Calculated properties

* La2Pt3Ge (Fmmm, no. 69): r²SCAN cell volume per atom 23 Å³ per atom
* Rb4HgAs2 (R-3m, no. 166): r²SCAN+rVV10 energy above the convex hull 0.0 meV/atom, crystal binding energy relative to isolated atoms 1.99 eV per atom, mass density 3.95 g/cm³, spin-orbit-corrected formation energy per atom -0.547 eV per atom
* Cu2AuAl (P4/mmm, no. 123): r²SCAN worst-axis ρ0λ 7.93 ×10⁻¹⁶ Ω m²
* ordered Cs0.5Li0.5LaTe2 (Cmcm, no. 63): r²SCAN+rVV10 average Cs Bader charge 0.77 e, average Li Bader charge 0.87 e, average La Bader charge 1.76 e, average Te Bader charge -1.29 e
* Ba2In2Si3O10S (Pca21): r²SCAN energy above the convex hull 0.0 meV/atom, crystal binding energy relative to isolated atoms 5.76 eV per atom, mass density 4.80 g/cm³; vs measured: Ba2In2Si3O10S (orthorhombic): density 4.837 g/cm³ (calculated from X-ray cell)
* Pd2Ag2AuIn2 (C2/m, no. 12): r²SCAN Pd 4d orbital occupancy per atom 9.4, centroid of the occupied Pd 4d PDOS (EF = 0) -2.64 eV, Ag 4d orbital occupancy per atom 9.8, centroid of the occupied Ag 4d PDOS (EF = 0) -4.91 eV, Au 5d orbital occupancy per atom 9.7, centroid of the occupied Au 5d PDOS (EF = 0) -4.71 eV
* ZnH2Cl2 (P42/mmc, no. 131): HSE06 calculated E_gap 6.2 eV
* fergusonite erbium niobate: HSE06 (remark: 4f levels left out) calculated E_gap 5.2 eV
* half-Heusler DyNiBi: r²SCAN rigidity modulus 56.1 GPa, E-modulus 139 GPa, Poisson's ratio σ 0.24, mass density 10.8 g/cm³, B 90.1 GPa, Ranganathan–Ostoja-Starzewski anisotropy index 0.23
* Ca4Ag3Sn (Pmm2, no. 25): r²SCAN formation energy per atom -0.4 eV per atom
* Cu4Au4Ga (I4/mmm, no. 139): r²SCAN formation energy per atom 0.0 eV per atom
* TaW (P4/nmm): r²SCAN PDOS(EF) of tantalum 5d orbitals per eV per atom of Ta 0.57, PDOS(EF) of tungsten 5d orbitals per eV per atom of W 0.39
* Cs2CoPu3O12 (R-3m, no. 166): r²SCAN magnetic moment 0.4 Bohr magnetons per atom
* ScPtAl (Pnma, no. 62): r²SCAN calculated E_gap 0.0 eV
* LiUSb2S6 (P21/c, no. 14): r²SCAN+rVV10 calculated E_gap 1.3 eV
* ordered AgTe0.5Se0.25S1.25 (Amm2, no. 38): r²SCAN+rVV10 centroid of the occupied Se 4p PDOS (EF = 0) -2.90 eV, S 3p orbital occupancy per atom 4.6, centroid of the occupied S 3p PDOS (EF = 0) -3.53 eV
* CsUO3Br (P21/m, no. 11): r²SCAN shifted to the HSE06 gap + spin-orbit coupling refractive index extrapolated to infinite wavelength 1.88, high-frequency relative permittivity 3.52, refractive index n (λ = 589 nm) 1.94, birefringence Δn at long wavelengths 0.069, Δn(589 nm) 0.130, Abbe number Vd 15
* LaZnIn5 (P4/mmm, no. 123): r²SCAN PDOS(EF) of lanthanum 5d orbitals per eV per atom of La 0.41, PDOS(EF) of lanthanum 4f orbitals per eV per atom of La 0.14, PDOS(EF) of zinc 3d orbitals per eV per atom of Zn 0.013, PDOS(EF) of indium 5s orbitals per eV per atom of In 0.098, PDOS(EF) of indium 5p orbitals per eV per atom of In 0.28
* Zr6GaBi (Pm-3): r²SCAN net spin moment μS from a spin-orbit calculation 1.39 μB per formula unit
* V5Mn (Cmmm, no. 65): r²SCAN density of states at the Fermi energy 1.03 per eV per atom
* CaPbMn2F8 (Cmmm, no. 65): r²SCAN+U magnetic moment 0.0 Bohr magnetons per atom
* RaThN2 (P63/mmc, no. 194): HSE06 calculated direct gap Eg^dir 1.40 eV, calculated SOC-corrected band gap 1.13 eV, calculated smallest direct gap including spin–orbit coupling (SOC) 1.13 eV
* RhPd2Bi (P4/mmm): r²SCAN calculated SOC-corrected band gap 0.00 eV
* SrCa2BN3 (P4/mmm): r²SCAN shifted to the HSE06 gap ordinary index no at 589 nm (E ⊥ c) 2.24, refractive index for 589 nm light polarised parallel to the c-axis 2.90